Calculated properties

diamond cubic Si in Fd-3m, Al on Si's site next to Te on Si's site, net spin 0 μB at charge +1 and 1 μB at charge 0 / DD-r2SCAN (remark: depends on the cell's size) / transition level ε(+/0) measured from the VBM: 1.01 eV / transition level ε(+/0) measured down from the CBM: 0.14 eV
Mg-Si co-doped wurtzite Al0.67Sc0.33N with 2.08% Mg and 2.08% Si on the cation sites, 0 GPa, Al30Sc16SiMgN48 quasirandom supercell, single configuration / r2SCAN meta-GGA / κ⊥ (static, perpendicular to c, fixed strain): 9.46 / c-axis static dielectric constant, strain-clamped: 12.89
amorphous In-Ga-O with In:Ga = 1:1, Ga atom (bonded to 4 O; 2.56 Å from the defect) at interstitial H (charge -1; as a hydroxyl; nearest metals Ga at 2.3 Å, Ga at 2.6 Å, In at 2.6 Å, Ga at 2.6 Å and In at 2.7 Å) / HSE06 on r2SCAN geometries (remark: such values missed their lab check; a learned potential made the glass; metals trap two of the electrons, and in HSE06 such forms are almost never as stable as charge +1; includes a lasting rearrangement of the glass) / ⁷¹Ga QCC (C_Q): 20.5 MHz
bare monoclinic HfO2(001), ordered monolayer of the carboxylic acid C13H10O2 (R-COOH → RCOO* + H*, R = biphenyl-4-yl, H* on a surface anion), 3.79 molecules per nm², 2 per cell / rev-vdW-DF2 (remark: this kind of calculation missed its lab check; such tilts were far too large; includes a rearrangement of the surface) / mean tilt angle θ of the tails relative to the surface normal: 23 degrees
freestanding ZrO2 membrane with (011) faces and 8 cation layers, derived from the polar oIII polymorph (Pca2_1), c-axis polarization, per 38 Å² cell: 1 extra F⁻ on the positive side, 1 F in place of O on the negative side / HSE06 on r2SCAN+rVV10 geometries (remark: not checked against measurements; the bare film is only metastable) / reaction energy ΔEr of the bare film with HF, releasing H2O, per pair of charges placed on the faces (negative if exothermic): -3.542 eV / ionization energy shift with respect to the bare film (referenced to the bulk band edge, average of both faces): 1.38 eV
gaseous C5Me5H, name: pentamethylcyclopentadiene / binary-encounter-Bethe (BEB) theory on G0W0 levels//ωB97X-D3(BJ) (remark: not checked against measurements) / electron-impact total ionization cross section (TICS) at 8 eV: 0.117 Å² / electron-impact total ionization cross section (TICS) at 10 eV: 0.661 Å² / electron-impact total ionization cross section (TICS) at 12 eV: 1.58 Å² / electron-impact total ionization cross section (TICS) at 15 eV: 4.17 Å² / electron-impact total ionization cross section (TICS) at 20 eV: 10.4 Å² / electron-impact total ionization cross section (TICS) at 30 eV: 19.3 Å²
single O vacancy near where noncrystalline Al2O3 meets the (11-20) face of ZnO, site with bonds to 3 Al in the amorphous Al2O3 layer, 4.2 Å from interface 1, EF at the top of the ZnO valence band, with respect to O2 molecules / r2SCAN meta-GGA (remark: one site in one model; not checked against measurements) / defect formation energy in charge state 0: 6.80 eV
ordered Hf0.5Zr0.5O2 in Pc, aluminum–hydrogen defect pair (Al_Hf–H_i), polar orthorhombic phase, Hf and Zr in alternate (001) planes, charge -1, spin 1/2, about C1 symmetry, nucleus: O with 2 Hf at 2.03 to 2.16 Å and 1 Zr at 2.12 Å, 3.52 Å from the atom with the most spin / PBEsol on HSE06 geometries (remark: this charge is never the stable one) / isotropic ¹⁷O hyperfine constant A_iso: -16.1 MHz / ¹⁷O anisotropic HFCC A_aniso (A∥ = A_iso + 2A_aniso): -2.51 MHz / quadrupolar coupling constant χ of oxygen-17: 1.40 MHz / net spin within the atom's Voronoi cell: 0.043 electrons